Simulation summary

MgCuAl (P-62m, #189) | r2SCAN+SOC | density of states within about 0.2 eV of the Fermi level: 0.326 states/eV per atom
Cu5Sn (R32, #155) | r2SCAN+SOC | density of states within about 0.2 eV of the Fermi level: 0.276 states/eV per atom
Pd2Si3 (P63/mmc, #194), uniaxial strain ε = +1.2% along [0001] | rev-vdW-DF2 | density of states within about 0.2 eV of the Fermi level: 0.302 states/eV per atom | energy relative to the unstrained cell: 1.280 meV/atom | uniaxial stress, positive in tension: 2.046 GPa
Mo3In (P4/mmm, #123) | PBEsol+SOC | density of states within about 0.2 eV of the Fermi level: 0.683 states/eV per atom | mean Fermi velocity: 3.085 10⁵ m/s